We ran PET-MAD-S 1.6 (machine-learned potential) on HfNb$_{2}$TiSi$_{4}$ (Pmmm, No. 47) (at 10 GPa) and found that its volume per atom is 15 Å³/atom.
When Hf3TaC4 (R-3m) is calculated with PET-OMat-S (machine-learned potential), the C44 is 198.7 GPa, the Poisson's ratio (Voigt–Reuss–Hill average) is 0.204, the polycrystalline P-wave velocity is 6.147 km/s, the aggregate shear-wave velocity V$_{S}$ is 3.747 km/s and the Θ$_{D}$ (elastic) is 535.8 K.
When WRu$_{3}$ (P6$_{3}$/mmc, No. 194) is calculated with PW91 (remark: doubtful: it includes the strain energy of another functional's geometry), the formation enthalpy is 0.0 eV/atom.
We ran rev-vdW-DF2 on GeSnO2 (P4mm) and found that its formation enthalpy is -1.3 eV/atom.